DFT results

| Compound | Symmetry | Method | Remark | ΔE_f [eV per atom] |
|---|---|---|---|---|
| ScNaTe2 | R3m | PET-OMAD-S+D3(BJ) (machine-learned potential) | - | -1.1 |
| Co₂Cu₆NiPt₃ | C2/m | r²SCAN+rVV10 | doubtful: it includes the strain energy of another functional's geometry | 0.0 |
| Zn4Se3Te | Pmm2 | DFT (r2SCAN) | doubtful: it includes the strain energy of another functional's geometry | -0.6 |
| Mg5HgO6 | C2/m | hybrid DFT (HSE06) | - | -2.3 |
| Ag₂Ba₂Se₃ | C2/m | DFT (r2SCAN) | - | -1.4 |
| AgCdY₂ | P4/mmm | PET-MAD-S 1.6 (machine-learned potential) | - | -0.4 |
| Cs₂FI₃V | Immm | AM05 | - | -1.6 |
| Zn2HfO4 | Imma | DFT (PBEsol) | - | -2.3 |
| CdMgSe₂ | Pmn2₁ | DFT (LDA) | - | -0.8 |
| HfNiAl5 | P4/mmm | r²SCAN-L | - | -0.4 |
| HfTiNi2W2 | Imm2 | hybrid DFT (HSE06) | - | 0.0 |
| CuMnNNi₂ | P4/mmm | DFT (r2SCAN) | not the ground state | -0.2 |